Simulation summary

ordered Na₂PdTe₀.₅SeS₀.₅ [Cm] was studied in HSE06 with spin-orbit coupling, where its spin splitting at the conduction edge in HSE06 equals 55 meV, its valley splitting of the valence edge in HSE06 equals 0.000 meV and its excess of the least direct gap over the band gap with spin-orbit coupling in HSE06 equals 0.58 eV.
Sr₄Ga₂Al₃Ge₁₈ [P23] was studied in DFT-r2SCAN, where its magnetic moment equals 0.00 μB/atom.
ordered Ge₀.₇₅Si₀.₂₅ [P3m1] was studied in r2SCANh, where its calculated band gap equals 0.76 eV.
Within Boltzmann equation in r2SCAN, K₂NaTlZn₆O₈ [P2₁] (temperature: 400) is found to have a mean lattice thermal conductivity at 400 K by the Boltzmann equation in r2SCAN of 0.98 W/(m K), a lattice thermal conductivity in its worst direction at 400 K by the Boltzmann equation in r2SCAN of 0.77 W/(m K), a ratio of the best direction's lattice thermal conductivity to the worst's at 400 K by the Boltzmann equation in r2SCAN of 1.56, a mean width of the phonons, as a share of their frequency, at 400 K by the Boltzmann equation in r2SCAN of 5.84 % and a share of the lattice thermal conductivity that is tunnelling between modes at 400 K by the Boltzmann equation in r2SCAN of 52.04 %.
KMgSbTe [P4/nmm] was studied in DFT-r2SCAN, where its least plasma energy over polarisations equals 0.54 eV, its ratio of the second-greatest to the greatest of the three principal plasma energies equals 1, its share of sunlight that a flat surface absorbs equals 40 %, its transmittance of daylight through a film 200 nm thick equals 2 %, its plasmonic quality −ε1/ε2 at 555 nm equals 0.46 and its reflectance at 555 nm equals 63 %.
Within DFT-HSE06, ordered Ga₀.₅Al₀.₅N [Pmc2₁] is found to have a calculated band gap of 4.38 eV.
Within DFT-r2SCAN, ordered CdSe₀.₂₅S₀.₇₅ [I4̄2m] is found to have an electrons' distance to the next band at their edge of 2.38 eV, a holes' least distance to the next band, among the states near their edge of 0.00 eV, a hole mass in the lightest direction of 0.87 mₑ, a hole mass in the heaviest direction of 0.88 mₑ, a distance from the holes' edge to the other spin's of 0.00 eV and a holes' distance to the next band at their edge of 0.00 eV.
ordered BaMg₁.₅Cd₀.₅As₂ [C222] (carriers: both) was studied in DFT-HSE06, where its least vertical distance from the holes' band to the next, near its edge, in HSE06 equals 0.49 eV, its contrast between the electrons' and the holes' directions in HSE06 equals 40.5 and its mean mass of the heavier carrier in HSE06 equals 0.43 mₑ.